Simulation summary

With WC, we obtain for a neutral interstitial O atom in Cu3Pd2 (C2/m, #12) (30-atom host supercell, Cu-rich regime) (remark: doubtful: it includes the strain energy of another functional's geometry) a formation enthalpy of 0.12 eV.
Calculations on a Mo dopant on a Ta site (3-fold site) in AlTa3C2 MAX phase (site fraction 1/24) with SOGGA11 yield a mean density of states in a window of roughly ±0.4 eV centred on E_F of 0.217 states/eV per atom.
Calculations on Al2Co3Si(110) surface (P4/mmm, #123) (d_slab = 3.9 Å) with DFT-HSE06 yield a mean density of states in a window of roughly ±0.2 eV centred on E_F of 0.241 states/eV per atom and a highest spin moment of any atom of 1.744 μ_B.
With DFT-HSE06, we obtain for a Ga dopant on a Zn site in Zn3BeTe4 (P-43m, #215) (site fraction 1/12) a calculated largest spacing between adjacent energy levels near the Fermi level of 1.681 eV and a calculated HOMO-LUMO energy gap ΔE_HL of 0.000 eV.
Calculations on Al3Ni2Ta(110) surface (P4/mmm, #123) (d_slab = 6.1 Å) with DFT-PBEsol yield a WF of 4.59 eV.
Calculations on Co2CaSi2(100) surface (I4/mmm, #139) (d_slab = 11.5 Å) with HSEsol (remark: doubtful: it includes the strain energy of another functional's geometry) yield a surface formation energy of 2.21 J m⁻².
With DFT-PBEsol, we obtain for a neutral vacant In site (next to 10 In and 2 Sn) in SnIn5 (R32, #155) (24-atom simulation cell) an average displacement of first-nearest-neighbor atoms away from the defect site of -0.067 Å and a largest host-atom relaxation distance of 0.112 Å.
Calculations on SnNbTi2(010) surface (Cmcm, #63) (d_slab = 9.6 Å) with DFT (LDA) yield a WF of 4.41 eV.
With DFT-PBEsol, we obtain for Mg4ZnIn5 (P-1) a mean density of states in a window of roughly ±0.4 eV centred on E_F of 0.391 states/eV per atom.
Calculations on Na3Fr2I5(010) surface (C2/m, #12) (d_slab = 9.9 Å) with HSE03 yield a CBM depth below vacuum of 1.95 eV.
With HSE06+D3(BJ), we obtain for Pb substituting for Se (site 2 of 2) in γ-InSe (R3m) (1 in 14) a calculated largest spacing between adjacent energy levels near the Fermi level of 0.447 eV and a calculated HOMO-LUMO energy gap ΔE_HL of 0.447 eV. In the lab, undoped InSe (γ, R3m) shows a band gap of 1.26 eV (single crystal, 300 K, direct).
With DFT-r2SCAN, we obtain for a (10-11)-oriented film of AlP3 (thickness of about 10 Å, with substitution of the outermost Al by Ge) a mean density of states in a window of roughly ±0.2 eV centred on E_F of 0.295 states/eV per atom.